First-principles data

crystal & symmetry & case & theory & remark & result \\
\hline
Sc$_4$RhGa$_3$(110) & No. 123 & 9.3 Å slab & PET-OMAD-S (machine-learned potential) & - & surface formation energy 1.34 J m-2 \\
V$_3$Cu(010) & No. 65 & 7.8 Å slab & DFT-PBEsol & - & E$_{vac}$ − E$_F$ 4.58 eV \\
CrPd$_{14}$Te & No. 123 & neutral Te-on-Pd antisite defect (Te$_{Pd}$) (site 1 of 5), 32-atom host supercell & rMS-RPBEl & - & density of states N(E) averaged over approximately E$_F$ ± 0.4 eV 1.104 states/eV per atom; spin polarization near E$_F$ 15.71 %; maximum site-projected spin moment 3.289 μB \\
Sr3CaFe4O12 & P4/mmm & neutral O vacancy (site 2 of 3), 40-atom cell, from the pure elements & hybrid DFT (HSE06) & doubtful: it includes the strain energy of another functional's geometry & formation energy 0.07 eV \\